an isolated Rh adatom at an Sb-alloyed A-type step edge on Rh(111) (Sb in alternate edge sites) was studied in PBEsol (remark: the same calculation in r2SCAN+rVV10 missed its lab check on barriers; the adatom is metastable, as it's lower once it enters or rearranges the surface; the added element's arrangement is assumed), where its hopping activation energy on the upper side of the step, on the terrace equals 0.146 eV, its migration barrier along the step bottom, by hopping equals 0.672 eV, its E_hop for descent over the step (from the upper edge) equals 0.736 eV, its Ehrlich-Schwoebel (ES) barrier, hopping mechanism, as descent saddle minus terrace saddle equals 0.879 eV, its step-descent barrier by exchange, from the upper step edge equals 0.003 eV and its saddle-point energy for step descent by exchange relative to the terrace-diffusion saddle point equals 0.145 eV.
Within r²SCAN+rVV10, a single Al adatom at an A step (with a square microfacet) of Cu(111) (remark: this method missed its lab check on barriers) is found to have a hopping activation energy on the upper side of the step, on the terrace of 0.043 eV, a migration barrier along the step bottom, by hopping of 0.342 eV, an E_hop for descent over the step (from the upper edge) of 0.471 eV, an Ehrlich-Schwoebel (ES) barrier, hopping mechanism, as descent saddle minus terrace saddle of 0.418 eV, a step-descent barrier by exchange, from the upper step edge of 0.150 eV and a saddle-point energy for step descent by exchange relative to the terrace-diffusion saddle point of 0.097 eV.
isolated Ir(ads) at step B (triangular microfacet) of Ru(0001) was studied in RPBE (remark: the same calculation in r2SCAN+rVV10 missed its lab check on barriers), where its hopping activation energy on the upper side of the step, on the terrace equals 0.576 eV, its migration barrier along the step bottom, by hopping equals 0.729 eV, its E_hop for descent over the step (from the upper edge) equals 0.375 eV, its Ehrlich-Schwoebel (ES) barrier, hopping mechanism, as descent saddle minus terrace saddle equals 0.008 eV, its step-descent barrier by exchange, from the upper step edge equals 0.554 eV and its saddle-point energy for step descent by exchange relative to the terrace-diffusion saddle point equals 0.187 eV.
Within r²SCAN+rVV10, an isolated Ir adatom at an Ti-alloyed B-type step edge on Ir(111) (Ti in alternate edge sites) (remark: this method missed its lab check on barriers; the adatom is metastable, as it's lower once it enters or rearranges the surface; the added element's arrangement is assumed) is found to have a hopping activation energy on the upper side of the step, on the terrace of 0.387 eV, a migration barrier along the step bottom, by hopping of 0.885 eV, an E_hop for descent over the step (from the upper edge) of 0.638 eV and an Ehrlich-Schwoebel (ES) barrier, hopping mechanism, as descent saddle minus terrace saddle of -0.226 eV.